Simulation summary

Q: What does harmonic transition-state theory on optB88-vdW//rev-vdW-DF2 give for *RuO3 → *RuO2 + *O on Ru(0001) predosed with carbon to 3.9 atoms nm⁻² (1.02 nm² cell) (remark: the same calculation in rev-vdW-DF2 missed its lab check on clean surfaces' barriers; the layer rearranges into a higher form than its reference, and a lower one may exist; the search may have missed a lower arrangement of the layer)?
A: The log10 of the backward rate constant in s⁻¹ (300 °C, per site at unit coverages) is 6.4.